Calculated properties

1. unsupported (110) slab of rutile GeO2 (space group P42/mnm) containing 4 cation layers, (2×1) cell, 1 H2O(ads)/36 Å² on each side: one-shot HSE06 on r2SCAN+rVV10 orbitals and geometries (remark: the same calculation in r2SCAN+rVV10 missed its lab check) surface energy γ (mean of both faces, relative to the crystal and free H2O at 0 K) 0.47 J/m², average adsorption energy E_ads per H2O molecule, referenced to the clean slab (negative if favourable) -1.234 eV
2. Mo(CO)6/MoSi2(10-11) (hexagonal phase, Si termination): rev-vdW-DF2 vibrational zero-point energy change accompanying adsorption 0.02 eV, net adsorbate charge (Bader partitioning of the electron density) -0.07 e, adsorption-induced work function change at a coverage of one adsorbate per 1.78 nm² -0.03 eV, ω_max of the adsorbate (harmonic) 2098 cm⁻¹
3. non-crystalline In–Ga–Zn oxide with [In]:[Ga]:[Zn] = 5:1:6, O atom (neighbours Zn at 2.00 Å (which has 4 O), Zn at 2.19 Å (5 O), In at 2.19 Å (6 O), In at 2.21 Å (6 O)), non-defective cell, melt-quench realization 3, spectrum broadened by 1 eV, photon energies calibrated using the experimental ZnO peak: LAK with a full core hole on r2SCAN geometries (remark: not checked against measurements; a learned potential made the glass) O K-edge XAS peak cross-section (1st of 2 peaks) 0.83 Mb, σ_abs at O K-edge peak 2 of 2 1.13 Mb
4. *Al(C2H5)2(CH3O) → *Al(C2H5)2 + *CH3O on the Al-terminated (110) facet of Al3Ta: optB88-vdW//rev-vdW-DF2 (remark: the same calculation in rev-vdW-DF2 missed its lab check; the top lies below the separated reactants or products) activation energy from the adsorbed reactant 0.45 eV, ETS − E(gas-phase reactant) -1.71 eV
5. cubic nickel monoaluminide (#221), (123)[-1-11] shear loading, all other σij = 0: GGA-PBEsol (remark: the same calculation in r2SCAN missed its lab check) ideal shear strength τ_max (first peak of true stress vs. strain) 8.43 GPa
6. TiCl4/CoSi2(111) adsorption system, bare substrate with Si-Co-Si trilayer termination, coverage 0.91 per nm², reacted: split into TiCl3 (on Co and Si) and Cl (on Co and Si), 1 Ti-Cl bond opened: vdW-DF2 (remark: not checked against measurements; other products may be lower) reaction energy for chemisorption from the gas, with reaction at the surface (negative = exothermic) 0.09 eV
7. fcc Rh Σ9 (221)[1-10] symmetrical tilt grain boundary containing S, at interstitial sites, 2.31 atoms nm⁻² of solute: LAK + Landauer transport (remark: the same calculation in r2SCAN missed its lab check on pure metals' clean boundaries; may not be converged) excess specific resistance relative to the clean boundary 0.088 fΩ m², resistance–area product (RA) 0.484 fΩ m², mean electron reflection probability 52.4 %, Landauer G/A 1.082 ×10¹⁵ S/m²
8. hexagonal lanthanum oxide (#164), interstitial boron: r2SCAN with HSE06 band edges (remark: a lower state may be missing; a further charge may be stable) highest thermodynamically stable charge state 3 e, lowest stable defect charge state -3 e